formula  method  remark  result
Hf0.5Zr0.29Y0.21O1.895 glass  r2SCAN+rVV10  a learned potential made the glass; this method failed its lab check; its conductivities tend to be low  Allen–Feldman thermal conductivity κAF at T = 100 K 0.430 W/m·K; Allen–Feldman thermal conductivity κAF at T = 150 K 0.600 W/m·K; Allen–Feldman thermal conductivity κAF at T = 200 K 0.724 W/m·K; Allen–Feldman thermal conductivity κAF at T = 250 K 0.812 W/m·K; Allen–Feldman thermal conductivity κAF at T = 400 K 0.950 W/m·K; Allen–Feldman thermal conductivity κAF at T = 500 K 0.992 W/m·K
Al0.42Mg0.24Hf0.22Y0.12O1.49 glass  r2SCAN+rVV10  a learned potential made the glass; this method failed its lab check; its conductivities tend to be low  Allen–Feldman thermal conductivity κAF at T = 600 K 1.21 W/m·K
B0.37H0.32N0.31 glass (mass density 2.618 g cm⁻³)  r2SCAN+rVV10  a learned potential made the glass; the glass is under strong stress; this method failed its lab check; its conductivities tend to be low  Allen–Feldman thermal conductivity κAF at T = 600 K 2.48 W/m·K
Si0.44B0.37P0.19O1.91 glass  r2SCAN+rVV10  a learned potential made the glass; this method failed its lab check; its conductivities tend to be low  Allen–Feldman thermal conductivity κAF at T = 100 K 0.348 W/m·K; Allen–Feldman thermal conductivity κAF at T = 150 K 0.472 W/m·K; Allen–Feldman thermal conductivity κAF at T = 200 K 0.563 W/m·K; Allen–Feldman thermal conductivity κAF at T = 250 K 0.631 W/m·K; Allen–Feldman thermal conductivity κAF at T = 400 K 0.762 W/m·K; Allen–Feldman thermal conductivity κAF at T = 500 K 0.815 W/m·K
Si0.73C0.27 glass (mass density 2.199 g cm⁻³)  r2SCAN+rVV10  a learned potential made the glass; this method failed its lab check; its conductivities tend to be low  Allen–Feldman thermal conductivity κAF at T = 600 K 0.734 W/m·K
amorphous Ge63Nb29Ti8 oxide  r2SCAN+rVV10  a learned potential made the glass; the cells have voids; this method failed its lab check; its conductivities tend to be low  Allen–Feldman thermal conductivity κAF at T = 100 K 0.367 W/m·K; Allen–Feldman thermal conductivity κAF at T = 150 K 0.473 W/m·K; Allen–Feldman thermal conductivity κAF at T = 200 K 0.541 W/m·K; Allen–Feldman thermal conductivity κAF at T = 250 K 0.589 W/m·K; Allen–Feldman thermal conductivity κAF at T = 400 K 0.672 W/m·K; Allen–Feldman thermal conductivity κAF at T = 500 K 0.701 W/m·K
amorphous Ta46Ti31Pb23 oxide  r2SCAN+rVV10  a learned potential made the glass; this method failed its lab check; its conductivities tend to be low  Allen–Feldman thermal conductivity κAF at T = 600 K 0.736 W/m·K
amorphous Zr47Si29Y24 oxide  r2SCAN+rVV10  a learned potential made the glass; this method failed its lab check; its conductivities tend to be low  Allen–Feldman thermal conductivity κAF at T = 100 K 0.437 W/m·K; Allen–Feldman thermal conductivity κAF at T = 150 K 0.602 W/m·K; Allen–Feldman thermal conductivity κAF at T = 200 K 0.717 W/m·K; Allen–Feldman thermal conductivity κAF at T = 250 K 0.797 W/m·K; Allen–Feldman thermal conductivity κAF at T = 400 K 0.928 W/m·K; Allen–Feldman thermal conductivity κAF at T = 500 K 0.970 W/m·K